Simulation summary

VSbO5 [P21/m] by r2SCAN+rVV10 → mass per unit volume 5.17 g cm⁻³, energy above the convex hull of competing phases 120 meV per atom, cohesion energy 5.03 eV per atom
Al2N3H3 [Imm2, No. 44] by hybrid DFT (HSE06) → calculated energy band gap 2.9 eV
NaLi(BF4)2 [Pmma, No. 51] by DFT (r2SCAN) (remark: without LO-TO splitting) → maximum zone-center phonon frequency (no LO-TO splitting) 1167 cm⁻¹
KBF4 [I41/amd, No. 141] by r2SCAN+rVV10 → frequency of the lowest-lying optic mode at the zone centre 28 cm⁻¹, maximum phonon frequency ω_max at Γ (with NAC) 1176 cm⁻¹
Mg2HgIn [I4/mmm, No. 139] by DFT (r2SCAN) → mass per unit volume 6.99 g cm⁻³, energy above the convex hull of competing phases 24 meV per atom, cohesion energy 1.73 eV per atom, D(E_F) 0.33 per eV per atom
Tl2PtCl6 [Fm-3m, No. 225] by r2SCAN+rVV10 with independent particles and r2SCAN+rVV10's gap, where absorption reaches 1 per μm (remark: by direct transitions alone, 0.95 eV above the indirect gap) → absorption onset (α = 1 μm⁻¹) 2.62 eV
SrTl3 [P63/mmc, No. 194] by DFT (r2SCAN) → calculated energy band gap 0.0 eV
Zr2Nb2MoAl [Cmcm, No. 63] by DFT (r2SCAN) → volume per atom 19 A^3/atom
ScCu4Sn [F-43m, No. 216] by DFT (r2SCAN) → bandwidth of hyperbolic dispersion 0.00 eV, chroma C* 7, lightness L* 87, a* value 0.00, CIE 1976 colour parameter b* 7, lowest plasma energy E_p over electric-field directions 4.02 eV
ZrOS [P213, No. 198] by rev-vdW-DF2 → calculated energy band gap 2.4 eV
BiPa2O2 [I4/mmm, No. 139] by DFT (r2SCAN) → highest magnetic moment on any atom 0.96 Bohr magnetons, μ_0M_s 0.35 T, Fermi-level spin polarization magnitude 100 %, energy change from FM to the most stable non-FM ordering 50 meV per magnetic atom
Na2SrP6 [P6/mmm, No. 191] by DFT (r2SCAN) → net magnetic moment μ 0.0 μB/atom
MgIn2Te3 [Immm, No. 71], wavelength: 1064, thickness: 10 by DFT-PBEsol → lowest plasma energy E_p over electric-field directions 3.72 eV, photon-energy span of the optically clear window above the lowest-lying plasmon mode 0.00 eV, optical reflectivity at a wavelength of 1064 nm 46 %, localised surface plasmon Q factor (−ε_1/ε_2) for 1064 nm light 0.00, lightness L* 74, a* value -4
LuOF [P21/c] by DFT (r2SCAN) (remark: without LO-TO splitting) → maximum zone-center phonon frequency (no LO-TO splitting) 638 cm⁻¹
Zn6SnO8 [Fm-3m, No. 225] by hybrid DFT (HSE06) (remark: or more) → minimum vertical separation between the two lowest conduction bands near the CBM (HSE06) 3.00 eV
MgZn12 [P6/mmm, No. 191] by DFT (r2SCAN) → mass per unit volume 6.85 g cm⁻³, energy above the convex hull of competing phases 56 meV per atom, cohesion energy 1.48 eV per atom, D(E_F) 0.26 per eV per atom
SmCuO3 [R-3c] by DFT (r2SCAN) (remark: 4f moments left out) → net magnetic moment μ 0.0 μB/atom
K2AlF5 [P4/mmm, No. 123] by r2SCAN+rVV10 → bulk modulus 33 GPa
NaSrSbI2 [P4/nmm, No. 129] by r2SCAN, from the optical spectrum → Drude plasma frequency 3.78 eV
Li2CoTeO6 [R-3, No. 148] by r2SCAN+U → volume per atom 9 A^3/atom
Ba4Mg21Te5 [P321, No. 150], wavelength: 633, thickness: 10 by r2SCAN+rVV10 → lowest plasma energy E_p over electric-field directions 0.06 eV, intermediate principal plasma energy normalized to the largest 1, optical reflectivity at a wavelength of 633 nm 79 %, localised surface plasmon Q factor (−ε_1/ε_2) for 633 nm light 1.81, lightness L* 89, a* value -1
Rb2KPtH3 [P4/mmm, No. 123] by r2SCAN+rVV10 → mass per unit volume 4.23 g cm⁻³, energy above the convex hull of competing phases 50 meV per atom, cohesion energy 2.56 eV per atom
KAcSnS4 [P21] by DFT (r2SCAN) → mass per unit volume 4.02 g cm⁻³, cohesion energy 4.26 eV per atom
MgHgCd [Pnma] by DFT (r2SCAN) → energy above the convex hull of competing phases 29 meV per atom, D(E_F) 0.32 per eV per atom
NbS3-I [P-1, No. 2] by r2SCAN+D4 → volume per atom 19 A^3/atom
Sr2CuO2Cl2 [I4/mmm, No. 139] by rev-vdW-DF2 → net magnetic moment μ 0.0 μB/atom
AlPS4 [I222, No. 23] by r2SCAN+rVV10 → mass per unit volume 2.12 g cm⁻³, energy above the convex hull of competing phases 10 meV per atom
NiHfS2 [P3m1, No. 156], temperature: 600 by scattering in proportion to the density of states in r2SCAN with spin-orbit coupling → Seebeck coefficient α (no doping, 600 K, 1/τ ∝ DOS) 132 uV/K
PbPtO3 [Fd-3m, No. 227] by DFT (r2SCAN) → enthalpy of formation -0.8 eV per atom
KP2N3F2 [Pnc2] by hybrid DFT (HSE06) → calculated minimum direct band gap 6.34 eV
Li3CuCl4 [Pm-3m] by DFT (r2SCAN) → enthalpy of formation -1.7 eV per atom
CaPbTi2O6 [Pm, No. 6] by r2SCAN+rVV10 → volume per atom 12 A^3/atom